HISS run on Al vacancy near the interface of SiO2 on polar Al0.25Ga0.75N surfaces, 5.9 Å into the Al0.25Ga0.75N from interface 1, the metal face, (0001), of Al0.25Ga0.75N against SiO2, at a site bonded to 4 N, Fermi level at the VBM of Al0.25Ga0.75N, against fcc Al (remark: one site in one model; the defect moves or rebonds away from this site; not converged with the cell's size; an unsure charge correction; a hybrid's energy for a metal is a doubtful reference; not checked against measurements) finished: formation energy (charge +3) = 5.94 eV
HSE run on an O vacancy in amorphous Ga-Zn oxide (Ga:Zn = 1:5), mean over 10 sites with 4 Zn around the O site, Fermi level at the conduction band minimum, against ½O2 (remark: a learned potential made the glass; not checked against measurements) finished: formation energy (charge +2) = 3.95 eV
rev-vdW-DF2 run on COOH on Ru(0001) with 9.8 preadsorbed O atoms per nm², slab area 1.02 × 10⁻¹⁴ cm² per cell (remark: this method missed its lab check on clean surfaces) finished: formation energy (against H2O(g), CH4(g) and H2(g)) = 1.42 eV, change in adsorption energy from the clean surface (positive if weaker) = 0.41 eV
RPBE//rev-vdW-DF2 run on atomic H adsorbed on Ru/Si-terminated CsCl-type RuSi(110) precovered with 2.1 tmm per nm², 0.97 nm² cell, tmm: trimethylenemethane (remark: the same calculation in rev-vdW-DF2 missed its lab check on clean surfaces) finished: formation energy (against H2(g)) = -0.16 eV, change in adsorption energy from the clean surface (positive if weaker) = -0.07 eV